r²SCAN+rVV10 gives clean Si₀.₅Ge₀.₅(100)-p(2×2) with asymmetric dimers after uptake of 13.1 F/nm² (1.23 nm² slab cell) (remark: a rebuilt layer, which a real surface needn't reach; one random arrangement of the alloy) a back-bond scission count per cell of 13. r²SCAN+rVV10 predicts that Br/Mo(100) with 1.3 Br atoms nm⁻² adsorbed on the originally clean surface (0.79 nm² slab cell) (remark: a rebuilt layer, which a real surface needn't reach; r2SCAN+rVV10's magnetism here may be an artefact) has a back-bond scission count per cell of 1. r²SCAN+rVV10 gives initially bare diamond(100), with symmetric dimers (2×1), after adsorbing 19.8 Cl per nm² (1.01 nm² cell) (remark: a rebuilt layer, which a real surface needn't reach; r2SCAN+rVV10's magnetism here may be an artefact) a back-bond scission count per cell of 32. r²SCAN+rVV10 predicts that GaAs (110) surface, bare before adsorption, with 4.4 × 10¹⁴ F atoms/cm² adsorbed (1.35 nm² slab cell) (remark: a rebuilt layer, which a real surface needn't reach) has a back-bond scission count per cell of 8. r²SCAN+rVV10 gives β-Si₃N₄(0001) (6.0 OH/nm², 6.0 NH/nm²) after uptake of 0.7 HCl/nm² (1.50 nm² slab cell) (remark: the starting surface has a lower form) a back-bond scission count per cell of 0. r²SCAN+rVV10 gives a reconstructed α-cristobalite SiO₂(101) with NH₂, after adsorbing 3.7 HF per nm² (1.63 nm² slab cell) (remark: the surface is metastable, as it has a lower form) a back-bond scission count per cell of 0. r²SCAN+rVV10 predicts that 4H-SiC(0001̄) with each top C singly capped by H, 12.2 H per nm² of which are replaced by I (0.98 nm² slab cell) (remark: a rebuilt layer, which a real surface needn't reach; on the hexagonally stacked one of this polytype's two terraces) has a back-bond scission count per cell of 24. r²SCAN+rVV10 predicts that initially bare amorphous InGaZnO4, after replacing 6.0 O per nm² by 2 Cl each (1.16 nm² cell) (remark: a rebuilt layer, which a real surface needn't reach; one patch of a glass that a learned potential made) has a back-bond scission count per cell of 5. r²SCAN+rVV10 predicts that the initially bare (100) surface of MgO after O→S exchange of 8.5 per nm² (1.41 nm² slab cell) (remark: a rebuilt layer, which a real surface needn't reach) has a back-bond scission count per cell of 8. r²SCAN+rVV10 predicts that Cl-passivated Ge(100)-(2×1), one Cl per dimer atom, with 1.6 O per nm² adsorbed (1.28 nm² slab cell) (remark: a rebuilt layer, which a real surface needn't reach) has a back-bond scission count per cell of 2. r²SCAN+rVV10 predicts that rearranged fluorinated wurtzite ZnO(101̄0) with surface F, after 4.5 O/nm² are each replaced by 2 F (1.34 nm² slab cell) (remark: a rebuilt layer, which a real surface needn't reach) has a back-bond scission count per cell of 8. r²SCAN+rVV10 predicts that Cl/Ru(101̄0) with 6.5 Cl atoms nm⁻² adsorbed on the originally clean surface (0.92 nm² slab cell) (remark: r2SCAN+rVV10's magnetism here may be an artefact) has a back-bond scission count per cell of 0. r²SCAN+rVV10 gives F/Rh(100) with 13.9 F atoms nm⁻² adsorbed on the originally clean surface (1.15 nm² slab cell) (remark: its electronic state is in doubt) a back-bond scission count per cell of 0. r²SCAN+rVV10 predicts that initially bare InP(110), after adsorbing 0.7 O per nm² (1.47 nm² cell) (remark: this coverage is unstable against its neighbours, or a lower structure was missed) has a back-bond scission count per cell of 0. r²SCAN+rVV10 gives GaN(0001) with 5.7 × 10¹⁴ HF/cm² adsorbed on an initial termination of 75% Ga–OH and 25% Ga–H₂O (1.05 nm² slab cell) (remark: a rebuilt layer, which a real surface needn't reach; the polar slab has an unscreened field; the starting surface has a lower form) a back-bond scission count per cell of 7. r²SCAN+rVV10 predicts that initially bare α-Al2O3(1-102), after replacing 4.1 O per nm² by 2 F each (1.22 nm² cell) (remark: a rebuilt layer, which a real surface needn't reach) has a back-bond scission count per cell of 3. r²SCAN+rVV10 gives Si(111), with one H on each top Si atom, after adsorbing 1.7 HCl per nm² (1.15 nm² cell) (remark: a rebuilt layer, which a real surface needn't reach) a back-bond scission count per cell of 3. r²SCAN+rVV10 predicts that H/Ag(111) with 13.9 H atoms nm⁻² adsorbed on the originally clean surface (0.86 nm² slab cell) has a back-bond scission count per cell of 0. r²SCAN+rVV10 predicts that monolayer MoS2, after adsorbing 2.9 H per nm² (1.40 nm² cell) (remark: a rebuilt layer, which a real surface needn't reach) has a back-bond scission count per cell of 3.